According to r2SCAN on HSE06 geometries, Zn_{Ge} in rutile GeO2 (charge -1, spin 1/2, about D2h symmetry, nucleus: Ge with 6 O at 1.87 to 1.91 Å, 5.74 Å from the atom with the most spin, mean of 2 alike) (remark: the isotropic part lacks core polarization) has an a_iso(⁷³Ge) of 0.77 MHz and a ⁷³Ge anisotropic hf coupling A_aniso (A∥ = A_iso + 2A_aniso) of -0.01 MHz.